DFT results

h-BN (P63/mmc), interstitial Ni by r²SCAN+rVV10 => nickel Bader net charge at a total defect charge of +2 1.05 e, nickel Bader net charge at a total defect charge of +1 0.70 e, nickel Bader net charge at a total defect charge of 0 0.30 e, nickel Bader net charge at a total defect charge of -2 -0.22 e
NiCl2 (10-14) surface, top Ni atom (originally bonded to 5 Cl) carrying 2 dmae (the surface has 2 Cl fewer; dmae = 2-dimethylaminoethoxide), lateral cell area of 1.44 nm² by r²SCAN+rVV10 => Ni Bader charge 1.16 e, total ligand charge from Bader analysis -0.99 e, outward shift of the Ni atom -0.17 Å, length of the shortest bond between Ni and a surface atom 2.27 Å, number of surface atoms still bonded to the Ni atom 3
diamond cubic Si, Ni_i by r²SCAN (remark: may be far off, from a poor partition) => nickel Bader net charge at a total defect charge of 0 -0.22 e